Computed values

When BaMgSe2 (space group Cmc21) is calculated with r2SCAN+rVV10, the frequency of the lowest-lying optic mode at the zone centre is 39 cm^-1, the highest optical phonon frequency for q → 0 including the nonanalytic term is 352 cm^-1 and the mean polar phonon frequency is 107 cm^-1.

We ran DD-RSH-CAM on SmTlSe2 (space group R-3m, #166) (remark: 4f levels left out) and found that its computed energy gap is 1.8 eV.

When Cu2PrCa (space group Fm-3m, #225) is calculated with a learned potential, harmonic, on a structure that the potential relaxed and DFT didn't, the minimum optical mode frequency at Γ from a machine-learning force field (MLFF, imaginary modes negative) is 74 cm^-1, the highest zone-centre mode wavenumber from an ML force field neglecting LO/TO splitting is 193 cm^-1, the minimum phonon frequency over cell-doubling q-points with a machine-learned interatomic potential (negative values denote imaginary frequencies) is 51 cm^-1, the imaginary soft-mode frequency from an ML potential (most negative value, 0 if none) is 0 cm^-1, the maximum phonon frequency (machine-learning potential) is 193 cm^-1 and the average phonon frequency from a machine-learning interatomic potential is 111 cm^-1.

We ran r2SCAN+rVV10 on ThGaN (space group P4/nmm, #129) and found that its ρ is 7.99 g/cm³, its signed distance to the hull of all other phases (positive above) is 101 meV atom⁻¹, its cohesive energy of the solid is 5.92 eV atom⁻¹ and its density of states at the Fermi level is 0.29 per eV per atom.

We ran r2SCAN+rVV10 on AlBe2F7 (space group P21, #4) and found that its average volume per atom is 12 Å³ per atom.

We ran DFT-HSE06 on lead metaborate (space group Pbcn, #60) and found that its computed energy gap is 4.6 eV.

We ran DFT-r2SCAN on K4PdH4Te (space group C2/m) and found that its formation energy from the elements is -0.6 eV atom⁻¹.

We ran r2SCAN+rVV10 on AlAu7Cu2PtO2 (space group P3m1, #156) and found that its ρ is 15.60 g/cm³, its signed distance to the hull of all other phases (positive above) is 41 meV atom⁻¹, its cohesive energy of the solid is 4.59 eV atom⁻¹ and its density of states at the Fermi level is 0.24 per eV per atom.

When BeNa24Te7F12 (space group P-43m, #215) is calculated with DFT-r2SCAN, the average volume per atom is 19 Å³ per atom.

We ran r2SCAN+rVV10 on KSbTe (space group Cmme, #67) and found that its formation energy from the elements is -0.5 eV atom⁻¹.

We ran DFT-HSE06 on alpha-strontium uranate and found that its computed Eg (direct) is 3.90 eV and its computed band gap with SOC is 3.37 eV.

When ilmenite cadmium metastannate (space group R-3, #148) is calculated with DD-RSH-CAM with spin-orbit coupling, the computed energy gap is 4.0 eV. Measurements on CdSnO3 (R-3) find a band gap of 3.07 eV (ilmenite).

We ran phonons alone in PBEsol, at 300 K on PtTe (space group R-3m, #166) and found that its 300 K mean free path of conduction electrons is 5.7 nm.

We ran DFT-r2SCAN on aluminum diboride (space group P6/mmm, #191) and found that its ρ is 3.17 g/cm³, its signed distance to the hull of all other phases (positive above) is 18 meV atom⁻¹ and its density of states at the Fermi level is 0.12 per eV per atom. In experiments on it, the density is 3.19 g/cm³ (hexagonal, X-ray).

When ZrYN2 (space group R-3m, #166) is calculated with DFT-r2SCAN, the Q_LSP (−ε′/ε″) at 633 nm is 3.74, the reflectivity R(λ = 633 nm) is 81 % and the daylight transmission through a film of thickness 10 nm is 90 %.

We ran DFT-r2SCAN on BaZn8S9 (space group P-4m2) (temperature: 300) and found that its largest eigenvalue of κ_lat (r2SCAN, phonon BTE, T = 300 K) is 7.85 W/mK, its lattice contribution to the thermal conductivity at room temperature (directional average, single isotope per element, r2SCAN + BTE) is 7.10 W/mK, its fractional four-phonon contribution to the inverse lifetime of heat-carrying phonons at room temperature from Boltzmann transport theory at the r2SCAN level is 9 % and its phonon MFP at 50% of cumulative κL at room temperature from the Boltzmann transport equation with r2SCAN is 64.2 nm.

We ran DFT-r2SCAN on dicalcium silicate (space group Pna21, #33) and found that its ρ is 3.17 g/cm³, its signed distance to the hull of all other phases (positive above) is 21 meV atom⁻¹ and its cohesive energy of the solid is 6.19 eV atom⁻¹. When it is measured, the density is 3.14 g/cm³ (α'L).

We ran DFT-PBEsol on ZnRuLu2 (space group P4/mmm, #123) and found that its ω_log is 11.4 meV, its clean-limit London penetration depth is 42 nm, its clean-limit coherence length is 4884 nm and its twice the first moment of the Eliashberg function α²F(ω) is 66 meV².

When ordered TlI0.5Cl0.5 (space group P4/mmm, #123) is calculated with DFT-r2SCAN, the ε_elec from r2SCAN is 5.95.

When SnPtMg (space group F-43m, #216) (wavelength: 633, thickness: 10) is calculated with DFT-PBEsol, the redness (a*) is -2, the colour coordinate b* is 52, the CIE 1976 a,b chroma is 52, the flat-surface absorptance averaged over the solar spectrum is 26 %, the T_vis (daylight, 10 nm thick film) is 64 % and the width of the photon-energy range with indefinite permittivity is 0.00 eV.

When TiSr2BaO5 (space group Immm, #71) is calculated with DFT-r2SCAN (remark: without LO-TO splitting), the highest phonon wavenumber at q = 0 (without LO–TO splitting) is 589 cm^-1.

When ordered Ag2I0.5Cl2.5 (space group C2/m, #12) is calculated with DFT-r2SCAN, the formation energy from the elements is -0.5 eV atom⁻¹.

When Si4B2As4O17 (space group Cm, #8) is calculated with DFT-HSE06, the computed Eg (direct) is 5.40 eV.

When Th2COF2 (space group P-4m2, #115) is calculated with the Bethe-Salpeter equation (on r2SCAN's bands), the BSE binding energy of the lowest singlet exciton is 0.465 eV, the splitting between the lowest singlet and the lowest bright exciton is 0.000 meV, the total oscillator strength of the first bright excitonic transition is 0.87 per nm³ and the singlet–triplet energy gap ΔEST is 70.8 meV.